Calculated properties

Q: What does DFT (r2SCAN) give for an oxygen self-interstitial in baddeleyite-type HfO<sub>2</sub> (total magnetic moment 0 μB for q = 0 and 1 μB for q = -1) (remark: a lower electronic state was found; one charge is never the lowest (negative U); such values missed their lab check)?
A: The relaxation energy (charge 0, from the geometry of charge -1) is 2.20 eV.

Task: estimate the DFT (r2SCAN) result for the vacancy–chlorine complex (Va<sub>Si</sub>–Cl<sub>i</sub>) in c-Si (total magnetic moment 0 μB for q = +1 and 1 μB for q = 0) (remark: may be a broken-symmetry spin state; such values missed their lab check).
Answer: relaxation energy (charge +1, from the geometry of charge 0) 0.11 eV, Huang Rhys factor (charge +1, from the geometry of charge 0) 7.6, effective phonon energy (charge +1, along the +1/0 configuration coordinate) 15 meV, relaxation energy (charge 0, from the geometry of charge +1) 0.09 eV, Huang Rhys factor (charge 0, from the geometry of charge +1) 4.8 and effective phonon energy (charge 0, along the +1/0 configuration coordinate) 18 meV

Task: estimate the HISS result for Se on N's site in β-Si3N4 [P63/m] (on the N site with 3 Si neighbours at a mean 1.74 Å, net spin 0 μB at charge +1 and 1 μB at charge 0, in a metastable form at charge 0) (remark: one charge is never the lowest (negative U); from an extrapolated curve; such values missed their lab check).
Answer: relaxation energy (charge 0, from the geometry of charge +1) 1.45 eV and Huang Rhys factor (charge 0, from the geometry of charge +1) 23

Q: What does hybrid DFT (HSE06) give for Os on Si's site in alpha-quartz SiO2 [P3221] (net spin 2 μB at charge +2 and 1 μB at charge +1) (remark: the spin is unsure; such values missed their lab check)?
A: The relaxation energy (charge +2, from the geometry of charge +1) is 1.24 eV, the Huang Rhys factor (charge +2, from the geometry of charge +1) is 39, the effective phonon energy (charge +2, along the +2/+1 configuration coordinate) is 25 meV, the relaxation energy (charge +1, from the geometry of charge +2) is 1.37 eV, the Huang Rhys factor (charge +1, from the geometry of charge +2) is 36 and the effective phonon energy (charge +1, along the +2/+1 configuration coordinate) is 31 meV.

Task: estimate the DD-r²SCAN result for a silver substitutional on gallium in hexagonal GaN (total magnetic moment 3 μB for q = +1 and 2 μB for q = 0) (remark: such values missed their lab check).
Answer: relaxation energy (charge +1, from the geometry of charge 0) 0.36 eV, Huang Rhys factor (charge +1, from the geometry of charge 0) 8.4, effective phonon energy (charge +1, along the +1/0 configuration coordinate) 33 meV, relaxation energy (charge 0, from the geometry of charge +1) 0.38 eV, Huang Rhys factor (charge 0, from the geometry of charge +1) 8.5 and effective phonon energy (charge 0, along the +1/0 configuration coordinate) 35 meV

Task: estimate the HISS result for a molybdenum substitutional on zirconium in baddeleyite (ZrO<sub>2</sub>) (total magnetic moment 2 μB for q = 0 and 3 μB for q = -1) (remark: such values missed their lab check).
Answer: relaxation energy (charge 0, from the geometry of charge -1) 1.35 eV, Huang Rhys factor (charge 0, from the geometry of charge -1) 30, effective phonon energy (charge 0, along the 0/-1 configuration coordinate) 40 meV, relaxation energy (charge -1, from the geometry of charge 0) 1.52 eV, Huang Rhys factor (charge -1, from the geometry of charge 0) 41 and effective phonon energy (charge -1, along the 0/-1 configuration coordinate) 33 meV

Q: What does DFT (r2SCAN) give for a vacancy of Ge in diamond-cubic Ge [Fd-3m] (net spin 2 μB at charge -2 and 1 μB at charge -3) (remark: the spin is unsure; one charge would lose its carrier to a band; depends on the cell's size; such values missed their lab check)?
A: The relaxation energy (charge -2, from the geometry of charge -3) is 0.03 eV, the Huang Rhys factor (charge -2, from the geometry of charge -3) is 3.4, the effective phonon energy (charge -2, along the -2/-3 configuration coordinate) is 9 meV, the relaxation energy (charge -3, from the geometry of charge -2) is 0.04 eV, the Huang Rhys factor (charge -3, from the geometry of charge -2) is 3.5 and the effective phonon energy (charge -3, along the -2/-3 configuration coordinate) is 11 meV.

Task: estimate the DFT (r2SCAN) result for a vacant silicon site in 3C-SiC [F-43m, cubic] (net spin moment: 0 μB for charge 0, 1 μB for charge -1, metastable defect configuration for charge -1) (remark: the spin is unsure; may be a broken-symmetry spin state; such values missed their lab check).
Answer: relaxation energy (charge 0, from the geometry of charge -1) 0.23 eV, Huang Rhys factor (charge 0, from the geometry of charge -1) 3.4, effective phonon energy (charge 0, along the 0/-1 configuration coordinate) 54 meV, relaxation energy (charge -1, from the geometry of charge 0) 0.23 eV, Huang Rhys factor (charge -1, from the geometry of charge 0) 3.4 and effective phonon energy (charge -1, along the 0/-1 configuration coordinate) 55 meV

Q: What does DFT (r2SCAN) give for a chromium substitutional on gallium in beta-Ga<sub>2</sub>O<sub>3</sub> (at the Ga site with 6 O neighbors (average distance 2.00 Å), spin moment 1 μB in the +2 charge state and 2 μB in the +1 charge state, with the +2 charge state in a metastable structure) (remark: may be a broken-symmetry spin state; one charge would lose its carrier to a band; from an extrapolated curve; such values missed their lab check)?
A: The relaxation energy (charge +2, from the geometry of charge +1) is 0.59 eV and the Huang Rhys factor (charge +2, from the geometry of charge +1) is 12.

Q: What does DFT (r2SCAN) give for a zinc-on-indium antisite in InGaZnO<sub>4</sub> [P2/m, monoclinic] (with an ordered cation distribution, In sublattice site surrounded by 6 O at 2.19 Å on average, net spin moment 1 μB when the charge is 0 and 0 μB when it is -1, in a metastable geometry when it is -1) (remark: from an extrapolated curve; such values missed their lab check)?
A: The relaxation energy (charge 0, from the geometry of charge -1) is 0.37 eV and the Huang Rhys factor (charge 0, from the geometry of charge -1) is 7.2.